Relaxed structures from a DFT study of the etch step (*O)3Si(OH) + HF(g) + NH3(g) → (*O)3SiF + H2O(g) + NH3(g) (HF replacing OH, with NH3 as the proton's relay) on α-quartz SiO2(10-10) with 7.6 vicinal silanols per nm²

They can include metastable forms, forms that only their symmetry keeps from distorting, and reference structures, such as a clean host or a free molecule. Many lattices were held, and may come from another functional. Learned potentials proposed many of the starting structures, and made any amorphous part.

A slab (1 F, 24 H, 1 N, 70 O and 30 Si atoms), relaxed in r2SCAN+rVV10 with the first 50 atoms held:
126
Lattice="11.1211 0 0 0.9374 11.7659 0 0 0 27.5" pbc="T T F"
O 2.27 1.44 6
O 9.13 3.794 6
O 4.869 6.147 6
O 11.729 8.5 6
O 7.468 10.853 6
H 9.507 0.821 6.15
H 1.326 1.627 6.058
H 5.245 3.174 6.15
H 8.186 3.98 6.058
H 0.985 5.527 6.15
H 3.925 6.333 6.058
H 7.845 7.88 6.15
H 10.785 8.686 6.058
H 3.584 10.234 6.15
H 6.524 11.04 6.058
O 10.154 1.363 6.607
O 5.893 3.716 6.607
O 1.633 6.069 6.607
O 8.493 8.422 6.607
O 4.232 10.776 6.607
Si 2.844 0.477 7.166
Si 9.704 2.83 7.166
Si 5.443 5.183 7.166
Si 1.182 7.536 7.166
Si 8.042 9.889 7.166
O 4.239 1.069 7.729
O 11.099 3.422 7.729
O 6.838 5.776 7.729
O 2.577 8.129 7.729
O 9.437 10.482 7.729
O 1.736 0.404 8.335
O 8.596 2.757 8.335
O 4.335 5.111 8.335
O 11.195 7.464 8.335
O 6.935 9.817 8.335
O 6.589 1.14 8.897
O 2.328 3.493 8.897
O 9.188 5.846 8.897
O 4.928 8.199 8.897
O 11.788 10.553 8.897
Si 5.005 1.33 9.123
Si 0.744 3.684 9.123
Si 7.604 6.037 9.123
Si 3.343 8.39 9.123
Si 10.203 10.743 9.123
Si 8.002 1.723 9.425
Si 3.741 4.076 9.425
Si 10.601 6.429 9.425
Si 6.34 8.782 9.425
Si 2.079 11.135 9.425
O 9.008 0.484 9.653
O 4.741 2.833 9.655
O 0.483 5.189 9.654
O 7.346 7.543 9.651
O 3.086 9.897 9.65
O 4.472 0.282 10.23
O 11.326 2.635 10.224
O 7.024 4.98 10.194
O 2.779 7.34 10.216
O 9.641 9.694 10.216
O 0.968 0.157 10.82
O 7.793 2.506 10.816
O 3.528 4.859 10.818
O 10.383 7.21 10.82
O 6.151 9.565 10.823
Si 0.649 1.632 11.402
Si 7.433 3.977 11.385
Si 3.209 6.335 11.406
Si 10.103 8.695 11.397
Si 5.905 11.054 11.395
O 11.486 9.261 12.022
O 7.281 11.607 12.048
O 1.985 2.193 12.132
O 8.744 4.557 12.122
O 4.539 6.913 12.111
O 10.525 1.513 12.421
O 6.165 3.85 12.375
O 1.977 6.218 12.447
O 8.942 8.634 12.508
O 4.734 10.991 12.506
O 6.946 7.018 13.107
O 11.118 4.61 13.242
O 2.722 9.367 13.152
Si 1.136 9.587 13.396
O 9.569 11.709 13.404
Si 7.044 0.198 13.462
O 4.302 2.306 13.456
Si 2.712 2.547 13.533
Si 9.545 4.877 13.483
Si 5.385 7.222 13.454
Si 1.414 5.285 13.647
Si 4.14 9.985 13.618
Si 10.094 0.583 13.674
Si 5.772 2.965 13.675
Si 8.342 7.654 13.658
O 6.817 1.745 13.835
O 0.958 11.133 13.842
O 2.464 4.088 13.927
O 9.358 6.42 13.903
O 5.146 8.766 13.907
O 2.145 1.555 14.714
O 9.052 3.879 14.686
O 4.958 6.24 14.666
H 0.686 7.748 14.698
O 11.707 8.734 14.658
O 7.38 11.016 14.655
H 6.467 11.157 14.936
H 3.688 11.751 14.931
O 10.265 1.455 15.032
H 1.201 1.624 14.951
H 9.826 2.335 15.026
O 5.981 3.845 15.01
H 8.121 3.928 14.967
H 5.591 4.758 14.986
O 1.203 6.18 14.975
H 7.889 9.361 15.007
O 4.037 10.828 15.019
O 8.162 8.426 15.051
H 4.284 6.547 15.35
H 2.013 6.399 15.539
H 1.503 9.265 16.219
F 3.193 6.944 16.287
H 3.024 9.951 16.311
H 2.801 8.266 16.64
N 2.386 9.271 16.756
H 2.224 9.505 17.729

A slab (20 H, 70 O and 30 Si atoms), relaxed in r2SCAN+rVV10 with the first 50 atoms held:
120
Lattice="11.1211 0 0 0.9374 11.7659 0 0 0 27.5" pbc="T T F"
O 2.27 1.44 6
O 9.13 3.794 6
O 4.869 6.147 6
O 11.729 8.5 6
O 7.468 10.853 6
H 9.507 0.821 6.15
H 1.326 1.627 6.058
H 5.245 3.174 6.15
H 8.186 3.98 6.058
H 0.985 5.527 6.15
H 3.925 6.333 6.058
H 7.845 7.88 6.15
H 10.785 8.686 6.058
H 3.584 10.234 6.15
H 6.524 11.04 6.058
O 10.154 1.363 6.607
O 5.893 3.716 6.607
O 1.633 6.069 6.607
O 8.493 8.422 6.607
O 4.232 10.776 6.607
Si 2.844 0.477 7.166
Si 9.704 2.83 7.166
Si 5.443 5.183 7.166
Si 1.182 7.536 7.166
Si 8.042 9.889 7.166
O 4.239 1.069 7.729
O 11.099 3.422 7.729
O 6.838 5.776 7.729
O 2.577 8.129 7.729
O 9.437 10.482 7.729
O 1.736 0.404 8.335
O 8.596 2.757 8.335
O 4.335 5.111 8.335
O 11.195 7.464 8.335
O 6.935 9.817 8.335
O 6.589 1.14 8.897
O 2.328 3.493 8.897
O 9.188 5.846 8.897
O 4.928 8.199 8.897
O 11.788 10.553 8.897
Si 5.005 1.33 9.123
Si 0.744 3.684 9.123
Si 7.604 6.037 9.123
Si 3.343 8.39 9.123
Si 10.203 10.743 9.123
Si 8.002 1.723 9.425
Si 3.741 4.076 9.425
Si 10.601 6.429 9.425
Si 6.34 8.782 9.425
Si 2.079 11.135 9.425
O 3.085 9.896 9.65
O 9.006 0.484 9.65
O 4.744 2.836 9.655
O 0.487 5.191 9.653
O 7.343 7.542 9.653
O 4.466 0.28 10.217
O 11.305 2.639 10.216
O 7.032 4.984 10.204
O 2.794 7.345 10.232
O 9.665 9.697 10.231
O 0.949 0.159 10.814
O 7.792 2.506 10.817
O 3.513 4.85 10.82
O 10.391 7.211 10.821
O 6.143 9.565 10.822
Si 0.596 1.624 11.397
Si 7.437 3.974 11.39
Si 3.177 6.315 11.41
Si 10.148 8.702 11.411
Si 5.846 11.048 11.399
O 11.539 9.247 12.034
O 1.916 2.199 12.143
O 8.748 4.548 12.142
O 7.19 11.601 12.115
O 4.495 6.829 12.185
O 10.455 1.505 12.391
O 6.167 3.845 12.379
O 1.923 6.198 12.425
O 4.597 10.98 12.415
O 8.979 8.643 12.522
O 6.959 7.01 13.058
O 11.102 4.605 13.331
O 2.712 9.345 13.331
O 4.27 2.271 13.384
Si 5.414 7.285 13.412
O 9.513 11.709 13.418
Si 6.989 0.187 13.514
Si 2.684 2.52 13.523
Si 9.519 4.877 13.516
Si 1.11 9.584 13.466
Si 5.723 2.943 13.65
Si 1.421 5.26 13.641
Si 8.344 7.665 13.645
Si 4.143 10.027 13.643
Si 10.046 0.582 13.664
O 5.228 8.837 13.794
O 0.926 11.152 13.81
O 6.777 1.747 13.873
O 2.493 4.084 13.901
O 9.341 6.423 13.925
O 2.141 1.563 14.73
O 9.006 3.892 14.717
O 4.934 6.415 14.74
O 11.561 8.753 14.665
O 7.342 11.019 14.719
H 11.74 7.805 14.793
H 5.451 4.747 14.933
O 10.232 1.466 15.01
H 1.195 1.585 14.96
H 9.783 2.337 15.024
O 5.836 3.849 14.988
H 8.075 3.932 14.988
O 1.298 6.161 15
O 8.055 8.406 15.037
H 7.847 9.361 15.015
O 4.265 10.87 15.02
H 6.404 11.098 14.962
H 3.814 11.741 15.039
H 2.128 6.317 15.463
H 5.224 6.827 15.564

A slab (1 F, 24 H, 1 N, 70 O and 30 Si atoms), relaxed in r2SCAN+rVV10 with the first 50 atoms held:
126
Lattice="11.1211 0 0 0.9374 11.7659 0 0 0 27.5" pbc="T T F"
O 2.27 1.44 6
O 9.13 3.794 6
O 4.869 6.147 6
O 11.729 8.5 6
O 7.468 10.853 6
H 9.507 0.821 6.15
H 1.326 1.627 6.058
H 5.245 3.174 6.15
H 8.186 3.98 6.058
H 0.985 5.527 6.15
H 3.925 6.333 6.058
H 7.845 7.88 6.15
H 10.785 8.686 6.058
H 3.584 10.234 6.15
H 6.524 11.04 6.058
O 10.154 1.363 6.607
O 5.893 3.716 6.607
O 1.633 6.069 6.607
O 8.493 8.422 6.607
O 4.232 10.776 6.607
Si 2.844 0.477 7.166
Si 9.704 2.83 7.166
Si 5.443 5.183 7.166
Si 1.182 7.536 7.166
Si 8.042 9.889 7.166
O 4.239 1.069 7.729
O 11.099 3.422 7.729
O 6.838 5.776 7.729
O 2.577 8.129 7.729
O 9.437 10.482 7.729
O 1.736 0.404 8.335
O 8.596 2.757 8.335
O 4.335 5.111 8.335
O 11.195 7.464 8.335
O 6.935 9.817 8.335
O 6.589 1.14 8.897
O 2.328 3.493 8.897
O 9.188 5.846 8.897
O 4.928 8.199 8.897
O 11.788 10.553 8.897
Si 5.005 1.33 9.123
Si 0.744 3.684 9.123
Si 7.604 6.037 9.123
Si 3.343 8.39 9.123
Si 10.203 10.743 9.123
Si 8.002 1.723 9.425
Si 3.741 4.076 9.425
Si 10.601 6.429 9.425
Si 6.34 8.782 9.425
Si 2.079 11.135 9.425
O 3.084 9.896 9.65
O 9.008 0.483 9.654
O 4.744 2.836 9.653
O 0.484 5.19 9.653
O 7.345 7.542 9.655
O 4.461 0.284 10.23
O 11.327 2.638 10.224
O 7.034 4.985 10.208
O 2.784 7.341 10.221
O 9.621 9.682 10.191
O 0.974 0.166 10.817
O 7.799 2.504 10.816
O 3.536 4.862 10.82
O 10.39 7.209 10.821
O 6.138 9.561 10.823
Si 0.657 1.639 11.404
Si 7.447 3.972 11.39
Si 3.216 6.335 11.407
Si 10.123 8.707 11.369
Si 5.862 11.046 11.406
O 11.493 9.305 11.97
O 1.989 2.215 12.133
O 8.772 4.551 12.118
O 4.556 6.914 12.109
O 7.226 11.597 12.074
O 10.536 1.537 12.425
O 6.197 3.846 12.401
O 1.996 6.218 12.46
O 8.958 8.637 12.485
O 4.651 10.948 12.477
O 6.94 7.092 13.188
O 2.666 9.296 13.193
O 11.146 4.617 13.291
O 9.56 11.708 13.319
O 4.304 2.313 13.448
Si 1.083 9.577 13.401
Si 7.026 0.162 13.482
Si 2.716 2.553 13.539
Si 9.566 4.86 13.483
Si 5.356 7.24 13.468
Si 10.073 0.578 13.647
Si 8.384 7.649 13.617
Si 4.066 9.981 13.628
Si 5.784 2.938 13.685
Si 1.446 5.3 13.678
O 0.939 11.133 13.813
O 6.818 1.717 13.853
O 9.377 6.415 13.881
O 2.489 4.098 13.95
O 5.096 8.771 13.95
O 11.489 8.712 14.566
O 2.138 1.566 14.716
O 9.043 3.894 14.694
O 4.966 6.238 14.675
H 0.636 7.774 14.715
O 7.339 11.05 14.686
H 7.622 10.121 14.774
H 1.192 1.625 14.944
H 8.097 3.916 14.932
O 10.206 1.432 15.022
H 9.776 2.313 15.018
O 5.994 3.829 15.019
H 5.599 4.735 14.983
O 1.246 6.216 14.997
O 8.253 8.496 15.024
O 3.918 10.8 15.025
H 3.622 11.741 14.977
H 4.248 6.533 15.334
H 9.131 8.698 15.384
H 2.038 6.508 15.535
F 3.287 7.094 16.26
H 4.522 9.838 16.323
H 5.764 8.746 16.488
H 4.145 8.182 16.649
N 4.845 8.997 16.849
H 4.908 9.191 17.843

A slab (20 H, 70 O and 30 Si atoms), relaxed in r2SCAN+rVV10 with the first 50 atoms held:
120
Lattice="11.1211 0 0 0.9374 11.7659 0 0 0 27.5" pbc="T T F"
O 2.27 1.44 6
O 9.13 3.794 6
O 4.869 6.147 6
O 11.729 8.5 6
O 7.468 10.853 6
H 9.507 0.821 6.15
H 1.326 1.627 6.058
H 5.245 3.174 6.15
H 8.186 3.98 6.058
H 0.985 5.527 6.15
H 3.925 6.333 6.058
H 7.845 7.88 6.15
H 10.785 8.686 6.058
H 3.584 10.234 6.15
H 6.524 11.04 6.058
O 10.154 1.363 6.607
O 5.893 3.716 6.607
O 1.633 6.069 6.607
O 8.493 8.422 6.607
O 4.232 10.776 6.607
Si 2.844 0.477 7.166
Si 9.704 2.83 7.166
Si 5.443 5.183 7.166
Si 1.182 7.536 7.166
Si 8.042 9.889 7.166
O 4.239 1.069 7.729
O 11.099 3.422 7.729
O 6.838 5.776 7.729
O 2.577 8.129 7.729
O 9.437 10.482 7.729
O 1.736 0.404 8.335
O 8.596 2.757 8.335
O 4.335 5.111 8.335
O 11.195 7.464 8.335
O 6.935 9.817 8.335
O 6.589 1.14 8.897
O 2.328 3.493 8.897
O 9.188 5.846 8.897
O 4.928 8.199 8.897
O 11.788 10.553 8.897
Si 5.005 1.33 9.123
Si 0.744 3.684 9.123
Si 7.604 6.037 9.123
Si 3.343 8.39 9.123
Si 10.203 10.743 9.123
Si 8.002 1.723 9.425
Si 3.741 4.076 9.425
Si 10.601 6.429 9.425
Si 6.34 8.782 9.425
Si 2.079 11.135 9.425
O 3.082 9.895 9.648
O 9.008 0.483 9.653
O 4.745 2.838 9.652
O 0.486 5.191 9.653
O 7.343 7.541 9.658
O 4.462 0.284 10.228
O 11.314 2.638 10.217
O 7.029 4.987 10.206
O 2.815 7.348 10.241
O 9.631 9.683 10.198
O 0.958 0.16 10.816
O 7.796 2.506 10.815
O 3.532 4.859 10.821
O 10.391 7.205 10.82
O 6.124 9.563 10.823
Si 0.633 1.632 11.396
Si 7.434 3.97 11.387
Si 3.212 6.325 11.418
Si 10.117 8.7 11.378
Si 5.844 11.048 11.417
O 11.486 9.279 12
O 1.966 2.21 12.117
O 8.751 4.554 12.126
O 7.212 11.596 12.086
O 4.538 6.832 12.202
O 10.512 1.534 12.414
O 6.175 3.846 12.387
O 1.948 6.221 12.425
O 8.925 8.613 12.466
O 4.624 10.976 12.472
O 2.683 9.297 13.219
O 11.131 4.591 13.291
O 6.93 7.062 13.3
O 9.545 11.709 13.325
O 4.289 2.273 13.406
Si 1.101 9.58 13.415
Si 7.01 0.167 13.496
Si 2.706 2.533 13.516
Si 9.551 4.862 13.485
Si 5.346 7.301 13.505
Si 10.059 0.576 13.643
Si 1.441 5.263 13.619
Si 8.392 7.659 13.648
Si 5.753 2.924 13.657
Si 4.068 10.036 13.674
O 6.818 1.738 13.844
O 0.931 11.137 13.803
O 2.525 4.105 13.881
O 9.399 6.421 13.875
O 5.142 8.838 13.905
O 11.515 8.72 14.596
O 2.108 1.617 14.723
O 9.034 3.906 14.705
H 0.67 7.794 14.746
O 7.317 11.097 14.712
O 4.802 6.38 14.772
H 7.538 10.16 14.847
H 1.158 1.655 14.935
H 8.093 3.928 14.949
O 10.205 1.438 15.012
H 9.763 2.311 15.019
O 5.89 3.838 14.992
H 5.455 4.712 14.953
O 1.29 6.159 14.985
O 8.3 8.52 15.033
H 3.619 11.75 15.04
O 3.908 10.818 15.059
H 9.174 8.76 15.377
H 2.102 6.238 15.497
H 4.985 6.789 15.626

A slab (1 F, 24 H, 1 N, 70 O and 30 Si atoms), relaxed in r2SCAN+rVV10 with the first 50 atoms held:
126
Lattice="11.1211 0 0 0.9374 11.7659 0 0 0 27.5" pbc="T T F"
O 2.27 1.44 6
O 9.13 3.794 6
O 4.869 6.147 6
O 11.729 8.5 6
O 7.468 10.853 6
H 9.507 0.821 6.15
H 1.326 1.627 6.058
H 5.245 3.174 6.15
H 8.186 3.98 6.058
H 0.985 5.527 6.15
H 3.925 6.333 6.058
H 7.845 7.88 6.15
H 10.785 8.686 6.058
H 3.584 10.234 6.15
H 6.524 11.04 6.058
O 10.154 1.363 6.607
O 5.893 3.716 6.607
O 1.633 6.069 6.607
O 8.493 8.422 6.607
O 4.232 10.776 6.607
Si 2.844 0.477 7.166
Si 9.704 2.83 7.166
Si 5.443 5.183 7.166
Si 1.182 7.536 7.166
Si 8.042 9.889 7.166
O 4.239 1.069 7.729
O 11.099 3.422 7.729
O 6.838 5.776 7.729
O 2.577 8.129 7.729
O 9.437 10.482 7.729
O 1.736 0.404 8.335
O 8.596 2.757 8.335
O 4.335 5.111 8.335
O 11.195 7.464 8.335
O 6.935 9.817 8.335
O 6.589 1.14 8.897
O 2.328 3.493 8.897
O 9.188 5.846 8.897
O 4.928 8.199 8.897
O 11.788 10.553 8.897
Si 5.005 1.33 9.123
Si 0.744 3.684 9.123
Si 7.604 6.037 9.123
Si 3.343 8.39 9.123
Si 10.203 10.743 9.123
Si 8.002 1.723 9.425
Si 3.741 4.076 9.425
Si 10.601 6.429 9.425
Si 6.34 8.782 9.425
Si 2.079 11.135 9.425
O 9.009 0.484 9.652
O 4.745 2.836 9.651
O 0.483 5.188 9.655
O 7.343 7.542 9.654
O 3.083 9.896 9.652
O 4.453 0.286 10.232
O 11.326 2.629 10.213
O 7.05 4.988 10.221
O 2.788 7.343 10.217
O 9.611 9.687 10.192
O 0.96 0.153 10.823
O 7.808 2.503 10.819
O 3.556 4.869 10.818
O 10.384 7.212 10.815
O 6.13 9.566 10.82
Si 0.686 1.642 11.389
Si 7.474 3.973 11.401
Si 3.2 6.335 11.404
Si 10.02 8.681 11.383
Si 5.821 11.039 11.415
O 2.051 2.212 12.057
O 8.806 4.538 12.127
O 11.34 9.285 12.093
O 7.156 11.605 12.126
O 4.503 6.92 12.171
O 6.227 3.837 12.416
O 1.924 6.199 12.383
O 8.779 8.556 12.403
O 10.617 1.584 12.466
O 4.585 10.918 12.455
O 8.631 0.016 13.179
O 2.59 9.294 13.219
O 4.317 2.291 13.435
O 11.141 4.644 13.402
O 6.85 7.014 13.411
Si 7.049 0.18 13.474
Si 2.733 2.557 13.482
Si 9.55 4.894 13.516
Si 1.021 9.594 13.451
Si 10.057 0.622 13.638
Si 5.265 7.245 13.56
Si 3.999 9.986 13.64
Si 5.784 2.94 13.694
Si 1.473 5.314 13.663
Si 8.313 7.68 13.692
O 6.806 1.715 13.908
O 2.519 4.103 13.872
O 9.347 6.446 13.876
O 12.003 11.147 13.865
O 5.028 8.79 13.985
O 2.1 1.6 14.657
O 8.997 3.929 14.716
O 4.725 6.252 14.741
O 11.603 8.64 14.669
O 7.541 11.004 14.707
H 7.929 10.064 14.758
H 2.57 0.003 14.922
H 1.169 1.724 14.909
H 10.67 8.707 14.935
O 10.103 1.455 15.025
H 9.676 2.34 15.017
O 5.937 3.837 15.033
H 8.062 3.998 14.979
H 5.496 4.715 15.037
O 1.625 6.208 15.003
H 3.786 6.291 14.991
H 1.192 7.089 14.994
O 8.41 8.626 14.977
O 3.843 10.846 15.008
H 7.776 8.334 15.984
H 6.569 10.904 16.15
H 4.999 10.462 16.368
N 5.927 10.434 16.819
F 7.118 8.162 16.872
H 6.305 9.438 16.923
H 5.913 10.913 17.712

A slab (20 H, 70 O and 30 Si atoms), relaxed in r2SCAN+rVV10 with the first 50 atoms held:
120
Lattice="11.1211 0 0 0.9374 11.7659 0 0 0 27.5" pbc="T T F"
O 2.27 1.44 6
O 9.13 3.794 6
O 4.869 6.147 6
O 11.729 8.5 6
O 7.468 10.853 6
H 9.507 0.821 6.15
H 1.326 1.627 6.058
H 5.245 3.174 6.15
H 8.186 3.98 6.058
H 0.985 5.527 6.15
H 3.925 6.333 6.058
H 7.845 7.88 6.15
H 10.785 8.686 6.058
H 3.584 10.234 6.15
H 6.524 11.04 6.058
O 10.154 1.363 6.607
O 5.893 3.716 6.607
O 1.633 6.069 6.607
O 8.493 8.422 6.607
O 4.232 10.776 6.607
Si 2.844 0.477 7.166
Si 9.704 2.83 7.166
Si 5.443 5.183 7.166
Si 1.182 7.536 7.166
Si 8.042 9.889 7.166
O 4.239 1.069 7.729
O 11.099 3.422 7.729
O 6.838 5.776 7.729
O 2.577 8.129 7.729
O 9.437 10.482 7.729
O 1.736 0.404 8.335
O 8.596 2.757 8.335
O 4.335 5.111 8.335
O 11.195 7.464 8.335
O 6.935 9.817 8.335
O 6.589 1.14 8.897
O 2.328 3.493 8.897
O 9.188 5.846 8.897
O 4.928 8.199 8.897
O 11.788 10.553 8.897
Si 5.005 1.33 9.123
Si 0.744 3.684 9.123
Si 7.604 6.037 9.123
Si 3.343 8.39 9.123
Si 10.203 10.743 9.123
Si 8.002 1.723 9.425
Si 3.741 4.076 9.425
Si 10.601 6.429 9.425
Si 6.34 8.782 9.425
Si 2.079 11.135 9.425
O 9.008 0.483 9.651
O 4.746 2.837 9.651
O 0.482 5.189 9.656
O 7.344 7.542 9.657
O 3.083 9.895 9.652
O 4.457 0.281 10.224
O 11.327 2.634 10.22
O 7.06 4.992 10.223
O 2.771 7.337 10.205
O 9.629 9.692 10.214
O 0.953 0.152 10.821
O 7.814 2.509 10.817
O 3.536 4.861 10.816
O 10.375 7.209 10.82
O 6.14 9.565 10.822
Si 0.676 1.637 11.397
Si 7.479 3.977 11.401
Si 3.185 6.33 11.389
Si 10.079 8.691 11.393
Si 5.867 11.053 11.41
O 7.244 11.617 12.043
O 2.039 2.196 12.073
O 8.812 4.535 12.141
O 4.508 6.905 12.123
O 11.427 9.266 12.064
O 6.218 3.875 12.399
O 1.925 6.206 12.391
O 10.589 1.566 12.457
O 8.874 8.584 12.479
O 4.677 10.968 12.497
O 2.701 9.314 13.159
O 6.872 6.962 13.308
O 9.586 11.715 13.252
Si 7.055 0.189 13.446
O 4.343 2.282 13.402
O 11.162 4.637 13.417
Si 1.14 9.6 13.404
Si 2.756 2.534 13.485
Si 9.571 4.853 13.529
Si 5.285 7.237 13.492
Si 10.078 0.592 13.647
Si 8.316 7.609 13.632
Si 5.802 2.939 13.661
Si 1.504 5.298 13.668
Si 4.097 10.01 13.67
O 6.877 1.753 13.807
O 2.554 4.092 13.85
O 0.936 11.138 13.832
O 9.348 6.41 13.919
O 5.125 8.78 13.914
O 11.747 8.628 14.628
O 2.156 1.594 14.677
O 9.021 3.894 14.731
O 4.78 6.26 14.704
O 7.373 11.111 14.664
H 7.647 10.188 14.793
H 1.225 1.684 14.938
O 10.154 1.418 15.036
H 9.719 2.296 15.044
O 5.968 3.823 15.01
H 8.072 3.913 14.951
H 5.518 4.694 15.011
O 1.67 6.181 15.013
H 3.847 6.305 14.978
H 1.28 7.081 14.99
O 8.29 8.555 14.976
H 10.877 8.808 15.004
H 3.641 11.721 15.027
O 3.9 10.78 15.057
H 7.917 8.178 15.779
